Simulation summary

| compound | symmetry | system | theory | remark | surface energy [J/m2] |
|---|---|---|---|---|---|
| orthorhombic Ta-Pt compound TaPt2 | Immm | (001)-oriented surface, t_film = 12.7 Å | BLYP | doubtful: it includes the strain energy of another functional's geometry | 1.38 |
| tetragonal La-Sc-Pd compound LaScPd2 | P4/mmm | (110)-oriented surface, t_film = 9.5 Å | MACE-MPA-0 (machine-learned potential) | - | 0.71 |
| triclinic barium strontium chromium fluoride (BaSr2CrF8) | P-1 | (110)-oriented surface, t_film = 3.5 Å | HISS | doubtful: it includes the strain energy of another functional's geometry | 0.33 |
| rhombohedral Ni-Cu-Ga compound NiCu8Ga6 | R-3 | (0001)-oriented surface, t_film = 9.9 Å | PBEsol | - | 1.20 |
| tetragonal YNi2B2C | I4/mmm | (100)-oriented surface, t_film = 7.0 Å | r²SCAN | - | 2.36 |
| trigonal V-W compound V2W7 | P-3m1 | (10-10)-oriented surface, t_film = 7.6 Å | PBEsol | - | 3.78 |
| tetragonal La-Pb compound LaPb | I41/amd | (001)-oriented surface, t_film = 16.6 Å | HSE06 | doubtful: it includes the strain energy of another functional's geometry | 0.52 |
| orthorhombic Nb-Pd compound NbPd2 | Immm | (010)-oriented surface, t_film = 7.8 Å | r²SCAN | - | 2.47 |
| tetragonal BaAgSF | P4/nmm | (100)-oriented surface, t_film = 8.4 Å | PBEsol | - | 0.63 |
| scheelite-type CaMoO4 | - | (101)-oriented surface, t_film = 14.2 Å | PET-OMAD-S (machine-learned potential) | - | 0.58 |
| tetragonal zirconium tantalum nitride (Zr4TaN4) | I4/m | (001)-oriented surface, t_film = 9.2 Å | r2SCAN+SOC | - | 1.68 |
| trigonal Ir-Rh-Co compound Ir2RhCo3 | P3m1 | (11-20)-oriented surface, t_film = 6.6 Å | HSE06 | doubtful: it includes the strain energy of another functional's geometry | 2.43 |